According to r2SCAN, SrMg3SnN4 (Cm) has an elastic constant C46 of -3.3 GPa.

According to r2SCAN, BiAlGeO5 (C2/c) has a 4s orbital population per Ge atom (occupied states) of 0.5, a Ge 4s-band center vs. VBM (occupied states) of -7.64 eV, a 4p orbital population per Ge atom (occupied states) of 1.0, a Ge 4p-band center vs. VBM (occupied states) of -4.66 eV, a 2p orbital population per O atom (occupied states) of 5.1 and an O 2p-band center vs. VBM (occupied states) of -2.90 eV.

At the r2SCAN level, LaCo5Ge3 (lanthanum cobalt germanide) (Cmcm) shows a calculated VBM–CBM gap of 0.00 eV.

At the r2SCAN level, SrCa2SiO (P4/mmm) shows a real part of the relative permittivity at 633 nm of 8.5 and an ε2 at 633 nm of 8.0.

According to r2SCAN, TiCoIn5 intermetallic (P4/mmm) has a NN Co–In separation of 2.68 Å, a closest In–In contact distance of 2.93 Å and a NN Ti–In separation of 3.06 Å.

At the r2SCAN level, Th(SeO3)2 (P21/c) shows an energy above the convex hull of 0.0 meV atom⁻¹, a cohesion energy of 5.09 eV per atom, a density ρ of 5.77 g cm⁻³ and a spin-orbit-corrected formation energy per atom of -1.970 eV per atom.

According to r2SCAN, Sc4CoNi2Rh (R-3m) has a Sc 3d PDOS at EF (states/eV/Sc atom) of 0.45, a Co 3d PDOS at EF (states/eV/Co atom) of 0.39, a Ni 3d PDOS at EF (states/eV/Ni atom) of 0.69 and a Rh 4d PDOS at EF (states/eV/Rh atom) of 0.33.

At the r²SCAN+rVV10 level, CsRbBe2Br6 (cesium rubidium beryllium bromide) (C2/c) shows an energy above the convex hull of 71 meV atom⁻¹, a cohesion energy of 3.31 eV per atom and a density ρ of 3.22 g cm⁻³.

According to r2SCAN, Y2Pt3Al4Si (yttrium platinum aluminum silicide) (P-4m2) has a mean Bader atomic volume of yttrium of 15.6 Å^3, a mean Bader atomic volume of platinum of 33.1 Å^3, a mean Bader atomic volume of aluminum of 7.0 Å^3 and a mean Bader atomic volume of silicon of 23.1 Å^3.

According to r²SCAN+rVV10, C14H13Ag2NO5P2 (P-1) has an energy above the convex hull of 198 meV atom⁻¹, a cohesion energy of 4.99 eV per atom and a density ρ of 2.30 g cm⁻³.

At the r2SCAN level, CaSF (Cmce) shows an energy above the convex hull of 52 meV atom⁻¹, a cohesion energy of 4.86 eV per atom and a density ρ of 2.93 g cm⁻³.

At the r2SCAN level, BaSr(CO3)2 (C2/c) shows a first-order pressure coefficient of the electronic gap of 78.6 meV/GPa, a calculated hydrostatic deformation potential of the gap (dE_g/dlnV) of -4.70 eV and a hydrostatic bulk modulus of 59.8 GPa.

At the r2SCAN level, CoGa5 (I4/mcm) shows a real part of the relative permittivity at 633 nm of 14 and an ε2 at 633 nm of 53.

At the r2SCAN level, Ni2NbGa intermetallic (P63/mmc) shows an average imaginary part of the interband relative permittivity (800–2500 nm) of 23.

According to r²SCAN+rVV10, Tl3YU2Se6 (C2/m) has a hole effective mass along the b axis of 9.7 m_0, a mh* (9° from a*) of 17 m_0 and a mh* (9° from c) of 23 m_0.

According to r2SCAN, FeCoB (Pmma) has a closest B–B contact distance of 1.84 Å, a NN Co–B separation of 2.05 Å and a NN Fe–B separation of 2.16 Å.

At the r2SCAN level, BaCaPt2As2 (barium calcium platinum arsenide) (P-3m1) shows an electronic DOS at the Fermi energy of 0.62 per eV per atom.

At the r²SCAN+U level, Al2PuAmO6 (aluminum plutonium americium oxide) (I-42m) shows a Pu atomic magnetic moment μ(Pu) of 4.48 μB and an Am atomic magnetic moment μ(Am) of 5.59 μB.

At the r2SCAN level, Sr2Ni3PdSn4 (P-4m2) shows a plasma frequency of 4.40 eV, a vF,rms of 5.48 ×10⁵ m/s, a product of resistivity and mean free path of 14.3 ×10⁻¹⁶ Ω m², a minimum plasma frequency of 3.22 eV, a largest intraband plasma frequency of 4.88 eV and a ρλ product along the best axis of 11.3 ×10⁻¹⁶ Ω m².

At the r²SCAN+rVV10 level, Cs3Pb2CeSe6 (cesium lead cerium selenide) (C2/m) shows an atomic volume of 34.1 Å³/atom.

According to r²SCAN+rVV10, Sb17S27 (P1) has a hydrostatic bulk modulus of 28.8 GPa.

According to r²SCAN+U, PbFe(BO3)2 (R-3) has a NN B–O separation of 1.38 Å, a NN Fe–O separation of 2.02 Å and a NN Pb–O separation of 2.38 Å.

At the r²SCAN+rVV10 level, K3Ce2ThSe6 (potassium cerium thorium selenide) (C2/m) shows a mean Bader atomic volume of potassium of 21.4 Å^3, a mean Bader atomic volume of cerium of 22.3 Å^3, a mean Bader atomic volume of thorium of 22.8 Å^3 and a mean Bader atomic volume of selenium of 39.6 Å^3.

According to r2SCAN, Ti2NiIr2CuGa2 (P-4m2) has a ⟨q_Bader⟩(Ti) of 1.49 e, a ⟨q_Bader⟩(Ni) of -0.24 e, a ⟨q_Bader⟩(Ir) of -1.68 e, a ⟨q_Bader⟩(Cu) of -0.17 e and a ⟨q_Bader⟩(Ga) of 0.39 e.